DFT results

Li8Cu8B9C30N9I16 (#3) (gap: HSE06, wavelength: 589, thickness: 500) was studied in r2SCAN+rVV10, where its calculated Kane energy parameter of the lowest vertical band-to-band transition equals 3.26 eV. Within r2SCAN+U, Ta2V4O9 (Pbcn) is found to have a calculated Kane energy parameter of the lowest vertical band-to-band transition of 0.11 eV, a calculated blueshift of the optical absorption onset from the electronic band gap of 0.08 eV, an optical birefringence at 589 nm of 0.371 and an index of refraction n for 589 nm light of 2.89.